Calculated properties

| compound | symmetry | system | method | remark | result | measured |
|---|---|---|---|---|---|---|
| Ni$_{2}$Cu$_{4}$SnBi$_{7}$ | Pm, #6 | - | mBEEF | - | near-Fermi-level density of states (DOS, window half-width ≈ 0.4 eV) 0.428 states/eV per atom | - |
| ordered In$_{0.4}$Ga$_{0.6}$P | Imm2, #44 | +1.6% biaxial strain parallel to (100) | GFN1-xTB (tight binding) | - | V/N 24.1 Å³ per atom | - |
| Ta$_{4}$GaGeC$_{2}$ | P$\bar{6}$m2, #187 | lattice parameters set to V$_{4}$GaGeC$_{2}$ values | LAK | - | near-Fermi-level density of states (DOS, window half-width ≈ 0.2 eV) 0.289 states/eV per atom | - |
| wurtzite CdO | P63mc | started as Cmc21 | TPSS | - | energy relative to wurtzite 0.000 meV atom⁻¹ | - |
| Ni4Cu3 | I4/mmm | -1.5% biaxial strain in the (001) plane | MACE-MPA-0 (machine-learned potential) | - | V/N 11.2 Å³ per atom | - |
| InGeS3 | C2/m | - | rev-vdW-DF2 | - | effective mass of electrons 0.30 m0 | - |
| TaCoPd$_{6}$ | P$\bar{6}$m2, #187 | - | PBEsol | - | V/N 14.4 Å³ per atom | - |
| C$_{8}$H$_{10}$ | Pbca, #61 | - | LDA | - | calculated direct gap E$_{g}$,dir 5.370 eV | - |
| η-AuSn$_{4}$ | Ccce, #68 | +3% uniaxial strain parallel to [010] | PBEsol | doubtful | strain energy 2.817 meV atom⁻¹ | - |
| AuSn | R$\bar{3}$m, #166 | - | PBEsol | - | near-Fermi-level density of states (DOS, window half-width ≈ 0.2 eV) 0.426 states/eV per atom; Fermi velocity averaged over the Fermi surface 13.44 10⁵ m/s; Voigt–Reuss–Hill shear modulus 14.86 GPa; Hill-averaged Young's modulus 41.68 GPa; E − E(P4/mmm) -92.21 meV atom⁻¹; polycrystalline Poisson's ratio ν (Hill average) 0.403 | AuSn (δ, P63/mmc): Young's modulus 71 GPa (bulk specimen, resonance), Poisson's ratio 0.3 (polycrystal, resonance) |
| Hf2CSe | P63/mmc | +1.6% biaxial strain in the (0001) plane | SCAN | - | near-Fermi-level density of states (DOS, window half-width ≈ 0.2 eV) 0.168 states/eV per atom; strain energy 8.559 meV atom⁻¹; average in-plane stress (tensile positive) 5.413 GPa | - |
| ZnMoN$_{2}$ | P$\bar{3}$m1, #164 | - | r²SCAN | - | V/N 10.1 Å³ per atom | - |
| Ba2RuPbS6 | P4/mmm | at 2 GPa | PBEsol | - | near-Fermi-level density of states (DOS, window half-width ≈ 0.2 eV) 0.554 states/eV per atom; largest local spin magnetic moment μ$_{spin}$ 1.703 μB | - |
| Pt$_{5}$Cu$_{3}$ | P4/mmm, #123 | - | r²SCAN+SOC | - | enthalpy of formation -0.11 eV/atom | - |
| InB$_{4}$P$_{3}$N$_{2}$ | R3m, #160 | - | GFN1-xTB (tight binding) | - | near-Fermi-level density of states (DOS, window half-width ≈ 0.2 eV) 0.103 states/eV per atom | - |
| PdNiIn2 | P3m1 | - | PBEsol | doubtful | Fermi velocity averaged over the Fermi surface 3.663 10⁵ m/s | - |
| ordered RuSi$_{0.5}$Ge$_{0.5}$ | P3m1, #156 | - | PET-OMAD-S (machine-learned potential) | - | Voigt–Reuss–Hill shear modulus 97.78 GPa; Hill-averaged Young's modulus 257.6 GPa; highest zone-center phonon frequency of the computed cell 340.4 cm⁻¹; ΔE relative to the P$\bar{3}$m1 configuration 7.034 meV atom⁻¹; polycrystalline Poisson's ratio ν (Hill average) 0.317; isotropic aggregate V$_{P}$ 6.117 km/s | - |
| CdMnS$_{2}$ | Cm, #8 | -0.5% biaxial strain parallel to (100) | SCAN | - | effective mass of electrons 0.26 m0 | - |
| UAu$_{2}$Ge$_{2}$ | I4/mmm, #139 | - | r²SCAN | not the ground state | V/N 20.0 Å³ per atom | - |
| MgC2 | P42/mnm | -0.8% biaxial strain in the (001) plane | LDA | - | V/N 12.1 Å³ per atom | - |
| NbW4CrN6 | P-6m2 | no spin | PBEsol | - | near-Fermi-level density of states (DOS, window half-width ≈ 0.4 eV) 0.579 states/eV per atom | - |
| CoAgCuAl | Pmmm, #47 | - | MACE-MPA-0 (machine-learned potential) | - | K$_{0}$ 134 GPa | - |
| MnCo$_{2}$Pt$_{5}$Ni$_{2}$ | P2/m, #10 | - | SevenNet-0 (machine-learned potential) | - | V/N 13.6 Å³ per atom | - |
| RbCrTeO6 | P312 | at 15 GPa | PET-OMat-S (machine-learned potential) | - | V/N 12.9 Å³ per atom | - |